Calculated properties

compound; symmetry; method; largest spin moment on one atom [μB]
KCr11O17; R3m; PBE+U; 3.400